Computed values

Q: What does r2SCAN give for ScTaPbGe3 in C2 (remark: doubtful: it includes the strain energy of another functional's geometry)?
A: The E_f is -0.09 eV/atom.

Task: estimate the PET-OMat-S (machine-learned potential) result for ordered GeS0.2Se0.4Te0.4 in Cm.
Answer: E_f -0.17 eV/atom

Task: estimate the rev-vdW-DF2 result for Sb_W in ordered W0.5Mo0.5S1.5Te0.5 in P3m1 (1 in every 4 substituted) (remark: doubtful).
Answer: net spin magnetic moment per cell 0.254 μB and maximum local spin moment 0.050 μB

Task: estimate the rev-vdW-DF2 result for Hf2CN in C2.
Answer: density of states within about 0.4 eV of the Fermi energy 0.215 states/eV per atom

Task: estimate the PBE+D3 result for V_As^{×} in LiAuAsCl in Pmmn (32-atom supercell).
Answer: density of states within about 0.4 eV of the Fermi energy 0.216 states/eV per atom

Q: What does AM05 give for the Li2PdO2 (010) surface in Immm (7.6 Å thick)?
A: The E_vac − E_VBM is 4.07 eV.

Task: estimate the r2SCAN result for TiV3Co2Pd2Si4 in Pm.
Answer: calculated electronic band gap 0.00 eV

Q: What does PBE give for the IrNiSi2 (010) surface in Pmc2_1 (17.9 Å thick)?
A: The γ_surf is 2.58 J/m^2.